Simulation summary

With r²SCAN, we obtain for orthorhombic NiGe in Pnma (+2% uniaxial strain along [001]) a longest Ni bond length in the first coordination shell of 2.882 Å and a mean transverse strain ε<sub>trans</sub> of -0.622 %.